DFT results

r2SCAN+U+rVV10 predicts that CoSnF7 (space group Imma, no. 74) has a V/N of 14.4 A^3/atom.
r2SCAN predicts that HfNb2O7 (space group C2/c, no. 15) has a V/N of 12.3 A^3/atom.
r2SCAN gives Y4Mn3Ga4Al (space group R3m) a V/N of 19.8 A^3/atom.
r2SCAN gives Cs2ZnSiS4 (space group C2, no. 5) a V/N of 30.8 A^3/atom.
r2SCAN gives Fe2GaAl (space group I4/mmm) a V/N of 12.9 A^3/atom.
r2SCAN predicts that Nb4VN5 (space group P63/mmc) has a V/N of 10.5 A^3/atom.
r2SCAN gives Zr3Nb2PtSn2 (space group I4/m, no. 87) a V/N of 20.3 A^3/atom.
r2SCAN gives NaPdZn (space group Pmmm, no. 47) a V/N of 21.7 A^3/atom.
r2SCAN+rVV10 gives NaRu3P4 (space group P-6m2, no. 187) (spin-unpolarized) a V/N of 15.2 A^3/atom.
r2SCAN predicts that InZr3N5 (space group Cmc21, no. 36) has a V/N of 12.9 A^3/atom.
r2SCAN predicts that Zn2WO5 (space group Cmcm) has a V/N of 12.2 A^3/atom.
r2SCAN gives Nb3N5 (space group C2/m, no. 12) (spin-unpolarized) a V/N of 13.0 A^3/atom.